crystal	space group	theory	remark	formation energy [eV/atom]	lab value
AlO6ScY2	R3, rhombohedral	MACE-MPA-0 (machine-learned potential)	-	-3.52	-
BiNa2NbO6	Fm-3m, cubic	revTPSS	-	-1.67	-
CHf2N2Ti	P3m1, trigonal	PET-OMat-S (machine-learned potential)	-	-1.52	-
TiSiO4 (titanium orthosilicate)	F-43m, cubic	DFT-r2SCAN	-	-3.09	-
Ni7Si4	P-6m2, hexagonal	revPBE	doubtful: it includes the strain energy of another functional's geometry	-0.44	-
Cd5In3	P3m1	PET-OMAD-S (machine-learned potential)	-	0.03	-
half-Heusler MgPtSb	F-43m	DFT-PBEsol	doubtful: it includes the strain energy of another functional's geometry	-0.63	-
InGa3PSb3	R3m	DFT-PBE	-	-0.15	-
AuPdSn8	C222, orthorhombic	SevenNet-0 (machine-learned potential)	-	-0.18	-
Ag3Se2Tl	C2/m, monoclinic	MACE-MPA-0 (machine-learned potential)	-	-0.19	Ag3Se2Tl (phase not stated): formation enthalpy = -0.1961 eV/atom (298 K, EMF)
As4LaSr2Ta	C2/m, monoclinic	DFT-r2SCAN	doubtful: it includes the strain energy of another functional's geometry	-1.18	-
rutile titanium dioxide	P4_2/mnm, tetragonal	r2SCAN+rVV10	-	-3.38	formation enthalpy = -944 kJ/mol (rutile, 298 K)